Simulation summary

Lu2GaAlO6 [Cm] by r²SCAN => Lu-site bond distance averaged over the first neighbor shell 2.220 angstrom